crystal & symmetry & theory & theoretical band gap [eV] \\
\hline
orthorhombic SrPb₃Se₄ & No. 65 & HSE06 hybrid DFT & 1.15 \\